α-cristobalite SiO₂(101) with a single-silanol density of 4.9 nm⁻², reaction Mg-O-H* + LaCp3 → Mg-O-La(C5H5)2* + CpH (next cycle's ligand exchange; following O-H* + MgCp2 → O-Mg(C5H5)* + CpH and then O-Mg(C5H5)* + H2O → O-Mg(OH)* + CpH; the grafted Mg is bonded to two O and one OH of the surface), periodic cell with a 1.63 nm² cross section; r²SCAN+rVV10 (remark: the reference surface relaxed to a lower form; the starting fragment isn't quite the equation's); H-C distance at the transition state (a bond that the reaction forms) 1.34 Å; La-O distance at the transition state (a bond that the reaction forms) 2.71 Å; O-H distance at the transition state (a bond that the reaction breaks) 1.31 Å; La-C distance at the transition state (a bond that the reaction breaks, shortest of 5) 2.96 Å; La-C distance at the transition state (a bond that the reaction breaks, longest of 5) 3.19 Å; lower bound on the transition state's imaginary frequency 967 cm-1
reaction RhCl(CO)2* → Rh(CO)2* + Cl* on Si-terminated MnP-type RhSi(011) (axes b < a < c) precovered with 3.8 N(CH3)2 per nm², simulation cell of 1.58 nm² in the surface plane; r²SCAN+rVV10//rev-vdW-DF2 (remark: the same calculation in rev-vdW-DF2 missed its lab check on clean surfaces' barriers; the saddle has no imaginary mode on a rigid slab); activation barrier from the adsorbed reactant 0.33 eV; energy of the transition state relative to the gas-phase reactant -3.40 eV; energy of the transition state less that on the clean surface, both relative to the gas 0.21 eV
ZrSiO4 (space group I41/amd), N on O's site next to P on Si's site, charge +1, spin 1/2, about Cs symmetry, nucleus: Si with 4 O at 1.62 to 1.63 Å, 3.55 Å from the atom with the most spin, mean of 2 alike; HSE06 hybrid DFT; net spin on the atom (in its Voronoi cell) 0.000 electrons
aluminum-doped CdTe (F-43m) with a dopant concentration of 9.0×10²⁰ atoms/cm³ (6.25% of the cadmium replaced), neutral dopants in a periodic supercell, undoped r2SCAN+rVV10 lattice parameters; r2SCAN meta-GGA (remark: not checked against measurements; rough, as the carriers share unlike valleys); mean linear lattice strain if the cell were freed 0.047 %; linear lattice strain per dopant density 0.52 Å³; theoretical change in the band gap from the dopants' lattice strain alone -0.005 eV
m-hafnium oxide, Ti_Hf–V_O, O site type: 3 × Hf at mean 2.08 Å, spin polarization 0 μB at q = +2 and 1 μB at q = +1; DD-r²SCAN (remark: the host also self-traps holes; such barriers missed their lab check, and real ones can be far lower); classical capture barrier from the configuration-coordinate curves (hole capture at charge +1) 1.35 eV; Marcus capture barrier (hole capture at charge +1) 1.23 eV
gallium nitride (GaN), Sc_Ga–Nᵢ, charge +2, spin 1/2, about Cs symmetry, nucleus: Ga with 4 N at 1.89 to 2.04 Å, 2.04 Å from the atom with the most spin, mean of 2 alike; HSE06 hybrid DFT (remark: the isotropic part lacks core polarization); principal ⁶⁹Ga hyperfine value (smallest in size) 4.85 MHz; principal ⁶⁹Ga hyperfine value (middle in size) 5.76 MHz; principal ⁶⁹Ga hyperfine value (largest in size) 68.4 MHz
Mg on Hf's site near the interface of amorphous HfO2 on amorphous InGaZn4O7, 0.7 Å into the amorphous HfO2 from interface 1, at a site bonded to 5 O; r2SCAN meta-GGA (remark: one site in one model; involves a charge at which the stack's own anions bond to each other; not converged with the cell's size; the same calculation in HSE06 missed its lab check); transition level above valence band of amorphous InGaZn4O7 (+2/0) 0.53 eV; transition level above valence band of amorphous InGaZn4O7 (0/-2) 0.75 eV
amorphous indium-zinc oxide (5:1 In:Zn), Zn atom (bonded to 4 O at 1.91 to 2.15 Å), pristine, quenched model 6; r²SCAN with semicore states (remark: such values missed their lab check; a learned potential made the glass); quadrupole coupling C_Q of ⁶⁷Zn 21.8 MHz
ZnS (space group F-43m), in shear on (111) along [11-2], other stresses relaxed; r2SCAN meta-GGA; true shear stress (at 1.4% shear strain) 0.36 GPa; true shear stress (at 3.5% shear strain) 0.88 GPa; true shear stress (at 7% shear strain) 1.66 GPa; true shear stress (at 10.5% shear strain) 2.32 GPa; true shear stress (at 14% shear strain) 2.90 GPa; true shear stress (at 17.5% shear strain) 3.37 GPa
AuAl2 (space group Fm-3m), B migration by the interstitial mechanism, at rest B takes a site of Au and pushes that atom out, under 1 bar each of B2H6 and H2, as if the solution stayed dilute and no compound formed; r²SCAN + harmonic transition-state theory (remark: not checked against measurements; the lowest interstitial has a host atom off its site, which may take a high barrier to reach; the barrier differs much at the rougher settings that chose the path); log10 of the permeability in atoms/(m s) (100 °C) -15.6; log10 of the permeability in atoms/(m s) (400 °C) 4.2; log10 of the permeability in atoms/(m s) (800 °C) 13.4
substitutional hydrogen on an oxygen site, H_O, in amorphous aluminum tin zinc oxide (Al:Sn:Zn = 1:2:4), charge state -1, H bonded to Zn (1.76 Å) and Sn (1.89 Å), closest O 2.53 Å away from H; r2SCAN meta-GGA (remark: a learned potential made the glass; this method's wavenumbers just missed their lab check); highest harmonic wavenumber of H 1300 cm-1; Bader charge of H -0.45 e
H-containing O vacancy near the interface of Al₂O₃ on an In-terminated InP(001) surface, 0.1 Å into the amorphous Al2O3 from interface 1, the upper cation-terminated (001) face of InP against Al2O3; HSE06 hybrid DFT (remark: one site in one model; includes a wider rearrangement of the stack; not checked against measurements); binding energy (positive if bound) relative to interstitial H 4.4 Å into the amorphous Al2O3 (Fermi level at the CBM of InP) -0.63 eV